DFT results

| Formula | Symmetry | System | Functional | Remark | Result |
|---|---|---|---|---|---|
| amorphous InGaZnO4 generated with a cooling rate of 270 K/ps | - | O atom (bonded to 3 In; 3.48 Å from the defect) at an O vacancy (charge +2; the missing O was bonded to 3 In and 1 Ga; nearest metals In at 2.0 Å, In at 2.2 Å, Ga at 2.8 Å, In at 2.8 Å and In at 3.5 Å) | LAK on r²SCAN geometries | such values missed their lab check; a learned potential made the glass; the structure isn't a minimum in HSE06; includes a lasting rearrangement of the glass | quadrupole coupling C_Q of ¹⁷O 3.53 MHz |
| H-covered (000-1) surface of the 4H polytype of SiC, with bilayer steps | - | reaction SiHCl(g) + H* → SiH2Cl* (insertion in a surface bond) at a surface Si atom at a step's edge, 2.62 nm² cell | rev-vdW-DF2//r²SCAN+rVV10 | not checked against measurements | activation barrier (from the adsorbed state) 0.48 eV; transition-state energy (relative to the separated reactants) -0.35 eV; reverse barrier 1.57 eV |
| germanium | Fd-3m | recoiling Ge atom, bonded to 4 Ge, 144-atom cell at 0 K, kicked along [-0.04 -0.73 1], 35° from pointing at a bonded neighbour, on a line that passes 0.6 Å from the Ge atom 4.0 Å ahead | r²SCAN molecular dynamics | - | farthest excursion of the struck atom (after a recoil of 6.91 eV) 1.88 Å; farthest excursion of the struck atom (after a recoil of 8.29 eV) 2.31 Å; farthest excursion of the struck atom (after a recoil of 9.95 eV) 2.70 Å; farthest excursion of the struck atom (after a recoil of 11.9 eV) 3.07 Å; farthest excursion of the struck atom (after a recoil of 14.3 eV) 3.42 Å; farthest excursion of the struck atom (after a recoil of 17.2 eV) 5.25 Å |
| an isolated pair of neutral H and Xe atoms | - | lowest electronic state found, classical scattering by the repulsive part of the potential, by centre-of-mass energy | scalar-relativistic LDA | not checked against measurements | momentum-transfer cross section (at 100 eV) 1.33 Å²; momentum-transfer cross section (at 300 eV) 0.596 Å²; momentum-transfer cross section (at 1000 eV) 0.216 Å²; momentum-transfer cross section (at 3000 eV) 0.0698 Å² |